Pb4SeS3 (Pm-3m), Te substituting for Se, 1 in 4 | PBEsol | lattice constant a: 5.984 Å | mean distance from the doped site to its 6 nearest neighbours: 3.063 Å | change in volume per atom: 1.350 %